ZrTi3NbN5 in I4mm / PBE / density of states within about 0.2 eV of the Fermi level: 0.411 states/eV per atom
PtNiGe3 in P3m1 / LDA / density of states within about 0.2 eV of the Fermi level: 0.477 states/eV per atom
SrCaRu2O6 in Imm2, -1% uniaxial strain along [100] / r2SCAN / density of states within about 0.2 eV of the Fermi level: 0.276 states/eV per atom / spin polarisation near the Fermi level: -99.56 % / largest spin moment on one atom: 1.455 μB
MgHgZnSe3 in P3m1, using the MgHgZnS3 cell parameters / PBEsol (remark: doubtful) / density of states within about 0.2 eV of the Fermi level: 0.223 states/eV per atom